* orthorhombic strontium manganese nickel germanide Sr2MnNi3Ge4 in C222, Zn substitutional on Ni (5-fold site), on 1 of 9 sublattice sites: WC near-Fermi-level density of states (DOS, window half-width ≈ 0.4 eV) 0.602 states/eV per atom, spin polarization near the Fermi level 2.06 %, net spin magnetization integrated over the cell 8.668 μB, maximum local spin moment 3.176 μB
* CeAu4Zn2 in I4/mmm, (100) surface, 10.4 Å film: rVV10 total magnetic moment per atom 0.14 μB/atom
* orthorhombic vanadium selenide VSe in Cmcm: evGW0@r2SCAN theoretical largest energy gap near the Fermi level 1.803 eV, theoretical E_gap (HOMO-LUMO) 1.803 eV
* tetragonal In2PBi in I-42d: PET-OMat-S+D3(BJ) (machine-learned potential) volume per atom 31.3 Å3/atom
* cubic calcium niobium oxide Ca6NbO8 in Fm-3m: DFT (r2SCAN) a 9.506 Å
* SnGePbSi5 in Cm: DFT (PBEsol) (remark: doubtful: the cell and its end members may not have kept one structure) mixing enthalpy with respect to P-42m SnGeSi6 and P-42m SnGePb6 95.13 meV/atom
* La2RhPdGe4 in Pm, neutral Ge vacancy (site 2 of 4), 32-atom cell, from the pure elements: DFT (PBEsol) defect formation enthalpy ΔHf 2.19 eV
* orthorhombic Lu5Si3O in Fmmm, neutral Lu monovacancy (17-fold site), 36-atom supercell: r2SCAN+D4 near-Fermi-level density of states (DOS, window half-width ≈ 0.4 eV) 0.423 states/eV per atom